Calculated properties

Within DFT (PBEsol), the band of the bend of CH bonded to two C and two Mo (mixed with the C-C stretch of CH bonded to two C and two Mo; the 6th highest in wavenumber of 7 such; 4 modes per cell) at the reacting site before the step C5H5* + H* → CpH (earlier: CpH dissociates at a bond to H) on adsorbate-free Mo(110) (supercell cross-section 1.1 nm²) (remark: not checked against measurements) is found to have an infrared intensity I⊥ (per cell, field perpendicular to the surface plane) of 1.1 km/mol.
Within rev-vdW-DF2, the band of the skeletal bend at CH bonded to two C and Co (mixed with the antisymmetric Co-C stretch of CH bonded to two C and Co; 2 modes per cell) at the reacting site after the step CoCp(CO)2 → Co(C5H5)(CO)* + CO* on adsorbate-free Rh(111) (supercell cross-section 1.0 nm²) (remark: not checked against measurements; the product may have lower forms) is found to have an infrared intensity I⊥ (per cell, field perpendicular to the surface plane) of 0.7 km/mol.
The band of the O-H stretch of hydrogen-bonded OH bonded to Si (the higher in wavenumber of 2 such; one mode per cell) at the reacting site before the step Ge-O-H* + Hf(NMe2)4 → Ge-O-Hf(NMe2)3* + HNMe2 (earlier: GeCl4 binds at O-H and loses Cl as HCl, then H2O replaces the grafted group's Cl with OH, releasing HCl (three times)) on α-cristobalite SiO2(101) with 4.9 single silanols per nm² (1.6 nm² cell) was studied in r²SCAN+rVV10 (remark: not checked against measurements), where its infrared intensity I⊥ (per cell, field perpendicular to the surface plane) equals 160 km/mol.
Within DFT (PBEsol), the band of the torsion of CH3 bonded to C (2 modes per cell) at the reacting site before the step O-H* + O-SiH2(NHtBu)* → (O)2SiH2* + tBuNH2 (earlier: SiH2(NHtBu)2 binds at O-H and loses NHtBu as tBuNH2) on amorphous InGaZnO4 with 6.9 OH per nm² (1.2 nm² cell) (remark: not checked against measurements; one small patch, and a learned potential made the glass; rough, from few k-points) is found to have an in-plane infrared intensity Ix + Iy per cell of 11 km/mol.
Within r²SCAN+rVV10, the band of the bend of CH bonded to two C and Ru (mixed with the C-C stretch of CH bonded to two C and Ru; the 4th highest in wavenumber of 7 such; one mode per cell) at the reacting site after the step RuCp2 → C10H9Ru* + H* (RuCp2 dissociates at a C-H bond of a ring) on Ir(111), with a quarter layer of O in fcc hollows (2×2) (1.0 nm² cell) (remark: not checked against measurements; the product may have lower forms) is found to have an infrared intensity I⊥ (per cell, field perpendicular to the surface plane) of 0.1 km/mol.
Within r²SCAN+rVV10, the band of the bend of BH bonded to B and Si (the higher in wavenumber of 2 such; one mode per cell) at the reacting site after the step Si-H* + B2H6 → Si-B2H5* + H2 on Si(100)-(2×1), with one H on each dimer atom (1.2 nm² cell) (remark: not checked against measurements; the product may have lower forms) is found to have an infrared intensity I⊥ (per cell, field perpendicular to the surface plane) of 10 km/mol.
Within r²SCAN+rVV10, the band of the antisymmetric N-H stretch of weakly hydrogen-bonded NH2 bonded to Si (4 modes per cell) at the reacting site before the step Ru(chd)(CO)3 → Ru(chd)(CO)2* + CO (chd = 1,3-cyclohexadiene) on β-Si3N4(0001) functionalized with NH2 at 6.0/nm² and NH at 6.0/nm² (supercell cross-section 1.5 nm²) (remark: not checked against measurements) is found to have an infrared intensity I⊥ (per cell, field perpendicular to the surface plane) of 15 km/mol.
The band of the antisymmetric Ru-C stretch of CH bonded to two C and Ru (one mode per cell) at the reacting site after the step O-H* + RuCp2 → O-Ru(C5H5)* + CpH on hydroxyl-terminated monoclinic HfO2(-111) with 2.3 terminal and 2.3 bridged OH per nm² (supercell cross-section 1.3 nm²) was studied in DFT (PBEsol) (remark: not checked against measurements; the product may have lower forms; less sure, as it couples to atoms that were held), where its infrared intensity I⊥ (per cell, field perpendicular to the surface plane) equals 7.3 km/mol.
Within rev-vdW-DF2, the band of the antisymmetric C-H stretch of CH3 bonded to N (2 modes per cell) at the reacting site after the step NMe2* → MeN=CH2* + H* (earlier: NMe2 is adsorbed alone) on adsorbate-free Ru(0001) (supercell cross-section 1.0 nm²) (remark: not checked against measurements; the product may have lower forms) is found to have an infrared intensity I⊥ (per cell, field perpendicular to the surface plane) of 19 km/mol.
The band of the skeletal bend at CH bonded to two C (mixed with the skeletal bend at CH bonded to two C and Cu; skeletal bend at C bonded to two C and N; the 5th highest in wavenumber of 5 such; one mode per cell) at the reacting site after the step aniline → NHPh* + H* (aniline dissociates at a bond to H) on adsorbate-free Cu(111) (supercell cross-section 0.9 nm²) was studied in DFT (PBEsol) (remark: not checked against measurements; the product may have lower forms), where its infrared intensity I⊥ (per cell, field perpendicular to the surface plane) equals 0.4 km/mol.
The band of the rock of CH3 bonded to Si (the highest in wavenumber of 3 such; 3 modes per cell) at the reacting site after the step SiMe3(NMe2) → SiMe3* + NMe2* on clean Ge(100)-p(2×2) with buckled dimers (supercell cross-section 1.3 nm²) was studied in DFT (PBEsol) (remark: not checked against measurements; the product may have lower forms), where its infrared intensity I⊥ (per cell, field perpendicular to the surface plane) equals 60 km/mol.
The band of the rock of CH3 bonded to Si (mixed with the antisymmetric Si-C stretch of CH3 bonded to Si; Al-O stretch of OH bonded to two Al; the 3rd highest in wavenumber of 3 such; 2 modes per cell) at the reacting site after the step O-H* + SiMe3(NMe2) → O-SiMe3* + HNMe2 on hydroxyl-terminated α-Al2O3(0001) (15.3 μ-OH/nm²) (supercell cross-section 1.4 nm²) was studied in rev-vdW-DF2 (remark: not checked against measurements; the product may have lower forms), where its infrared intensity I⊥ (per cell, field perpendicular to the surface plane) equals 14 km/mol.
The band of the O-H stretch of weakly hydrogen-bonded OH bonded to three La (the higher in wavenumber of 2 such; 2 modes per cell) at the reacting site after the step O-H* + HfCl4 → O-HfCl3* + HCl on hexagonal La2O3(0001) hydroxylated to 10.0 OH groups per nm² (supercell cross-section 1.2 nm²) was studied in DFT (PBEsol) (remark: not checked against measurements; one of several forms of this termination; the product may have lower forms; rough, from few k-points), where its in-plane infrared intensity Ix + Iy per cell equals 420 km/mol.
Within DFT (PBEsol), the band of the bend of OH bonded to two Zr (the 3rd highest in wavenumber of 3 such; 3 modes per cell) at the reacting site before the step O-H* + MoO2Cl2 → O-MoO2Cl* + HCl on hydroxylated monoclinic ZrO2(001) (bridging OH density 7.5 nm⁻²) (supercell cross-section 1.1 nm²) (remark: not checked against measurements; less sure, as it couples to atoms that were held) is found to have an infrared intensity I⊥ (per cell, field perpendicular to the surface plane) of 49 km/mol.
Within r²SCAN+rVV10, the band of the Ga-N stretch of NH2 bonded to Ga (one mode per cell) at the reacting site after the step N-H* + SiMe3(NMe2) → N-SiMe3* + HNMe2 on GaN(10-10), with one NH2 on each top Ga and one H on each top N (1.0 nm² cell) (remark: not checked against measurements; the product may have lower forms) is found to have an infrared intensity I⊥ (per cell, field perpendicular to the surface plane) of 9.7 km/mol.
Within DFT (PBEsol), the band of the symmetric C-H stretch of CH3 bonded to Si (one mode per cell) at the reacting site after the step SiMe3(NMe2) → SiMe3* + NMe2* on adsorbate-free W(110) (supercell cross-section 1.1 nm²) (remark: not checked against measurements; the product may have lower forms) is found to have an infrared intensity I⊥ (per cell, field perpendicular to the surface plane) of 6.0 km/mol.